(N2)_i in low-density a-InGaZnO4 (ρ = 4.75 g cm⁻³), total charge 0, nitrogen present as molecular N2, not bound to any metal atom / r²SCAN (remark: a learned potential made the glass) / N-N bond length 1.093 Å / highest harmonic wavenumber of the defect's atoms, with the host held 2423 cm-1 / mean Bader charge of that N -0.01 e
interstitial N2 molecule in a-InGaZnO of composition In:Ga:Zn = 2:2:1, total charge 0, nitrogen present as molecular N2, not bound to any metal atom / r²SCAN (remark: a learned potential made the glass) / N-N bond length 1.097 Å / highest harmonic wavenumber of the defect's atoms, with the host held 2355 cm-1 / mean Bader charge of that N -0.05 e
an interstitial N2 molecule in amorphous In-Ga-Zn oxide (In:Ga:Zn = 3:2:1), charge 0, as an N2 molecule, with N bonded to no metal, and N bonded to no metal / r²SCAN (remark: a learned potential made the glass) / N-N bond length 1.097 Å / highest harmonic wavenumber of the defect's atoms, with the host held 2349 cm-1 / mean Bader charge of that N -0.07 e
interstitial N2 molecule in a-InGaZnO of composition In:Ga:Zn = 2:1:1, total charge 0, nitrogen present as molecular N2, not bound to any metal atom / r²SCAN (remark: a learned potential made the glass) / N-N bond length 1.097 Å / highest harmonic wavenumber of the defect's atoms, with the host held 2351 cm-1 / mean Bader charge of that N -0.04 e
molecular N2 at an interstitial site in a-Ga-Zn-O (Ga:Zn atomic ratio 1:1), total charge 0, nitrogen present as molecular N2, not bound to any metal atom / r²SCAN (remark: a learned potential made the glass) / N-N bond length 1.092 Å / highest harmonic wavenumber of the defect's atoms, with the host held 2399 cm-1 / mean Bader charge of that N -0.05 e
molecular N2 at an interstitial site in a-In-Ga-O (In:Ga atomic ratio 1:2), total charge 0, nitrogen present as molecular N2, not bound to any metal atom / r²SCAN (remark: a learned potential made the glass) / N-N bond length 1.096 Å / highest harmonic wavenumber of the defect's atoms, with the host held 2369 cm-1 / mean Bader charge of that N -0.05 e
interstitial N2 molecule in a-InGaZnO of composition In:Ga:Zn = 3:1:2, charge 0, as an N2 molecule, with N bonded to no metal, and N bonded to In at 2.47 Å / r²SCAN (remark: a learned potential made the glass) / N-N bond length 1.099 Å / highest harmonic wavenumber of the defect's atoms, with the host held 2312 cm-1 / mean Bader charge of that N -0.10 e
an interstitial N2 molecule in amorphous In-Zn oxide (In:Zn = 2:1), charge 0, as an N2 molecule, with N bonded to no metal, and N bonded to no metal / r²SCAN (remark: a learned potential made the glass) / N-N bond length 1.094 Å / highest harmonic wavenumber of the defect's atoms, with the host held 2383 cm-1 / mean Bader charge of that N -0.04 e
interstitial N2 molecule in a-InGaZnO of composition In:Ga:Zn = 2:1:2, total charge 0, nitrogen present as molecular N2, not bound to any metal atom / r²SCAN (remark: a learned potential made the glass) / N-N bond length 1.098 Å / highest harmonic wavenumber of the defect's atoms, with the host held 2344 cm-1 / mean Bader charge of that N -0.06 e